Computed values

a mean-field microkinetic model on optB88-vdW//rev-vdW-DF2 (worse than guessing on published processes) predicts that Mo-on-Mo(110) thermal ALD (MoH(C5H5)(CO)3 → CH3CH2I → H2) (doses: 10 Pa for 2 s then 100 Pa for 10 s then 100 Pa for 10 s, with 5 s purges) (remark: this model missed its lab check; the model has no sink for the precursor's carbon, so any that stays limits growth; no growth of Mo, with solid MoC favoured; that may be false, as this functional puts deposition too far uphill) has a net Mo growth per cycle (200 °C) of 0.00 atoms/nm². a mean-field microkinetic model on r²SCAN+rVV10//rev-vdW-DF2 (worse than guessing on published processes) gives thermal-mode ALD of Mo3Si, step 1 MoO2Cl2, step 2 SiH4, step 3 H2, on the Si-terminated Mo3Si(110) growth surface (doses: 10 Pa for 2 s then 100 Pa for 10 s then 100 Pa for 10 s, with 5 s purges) (remark: this model missed its lab check; some by-products' volatility is assumed; saturation is unsure, as dense layers rebuild the surface; self-limited growth, off the film's composition, with solid SiO2 favoured) a net Mo growth per cycle (200 °C) of 0.37 atoms/nm², a net Si growth per cycle (200 °C) of 0.75 atoms/nm², a net Mo growth per cycle (300 °C) of 0.47 atoms/nm², a net Si growth per cycle (300 °C) of 0.94 atoms/nm², a net Mo growth per cycle (400 °C) of 2.5 atoms/nm² and a net Si growth per cycle (400 °C) of 5.1 atoms/nm². a mean-field microkinetic model on rev-vdW-DF2 (worse than guessing on published processes) gives thermal atomic layer deposition of MoSi2 on Si-terminated tetragonal MoSi2(112) using Mo((CH3)3CN)2(N(CH3)2)2 followed by Si2H6 (doses: 10 Pa for 2 s then 100 Pa for 10 s, with 5 s purges) (remark: this model missed its lab check; growth from the precursor alone may be false; the model has no sink for the precursor's carbon, so any that stays limits growth; saturation is unsure, as dense layers rebuild the surface; no growth of MoSi2, with solid Si3N4 favoured; that may be false, as this functional puts deposition too far uphill; not yet steady) a net Mo growth per cycle (200 °C) of 0.0073 atoms/nm², a net Si growth per cycle (200 °C) of 0.015 atoms/nm², a net Mo growth per cycle (300 °C) of 0.00 atoms/nm² and a net Si growth per cycle (300 °C) of 0.00 atoms/nm².